Q: What does r2SCAN give for the Al₂ZnSiN₄ (001) surface (P2₁, No. 4)?
A: The E_surf is 2.14 J/m².

Task: estimate the r2SCAN result for Al6Ge4O15 (R3) (temperature: 300).
Answer: lattice thermal conductivity along the most conductive direction at 300 K (BTE, r2SCAN) 28.60 W/m·K, isotropic average of the lattice thermal conductivity tensor at 300 K without isotopic disorder (phonon Boltzmann equation, r2SCAN meta-GGA) 24.90 W/m·K, Γ_4ph/Γ_total of heat-carrying phonons at 300 K (r2SCAN, BTE) 1.5 %, mean free path above which phonons carry half of the heat at 300 K (Boltzmann transport, r²SCAN) 139.2 nm, phononic thermal conductivity κph parallel to the crystallographic a axis at 300 K from the BTE at the r2SCAN level 28.60 W/m·K and phonon thermal conductivity along b at 300 K from r²SCAN Boltzmann transport calculations 28.60 W/m·K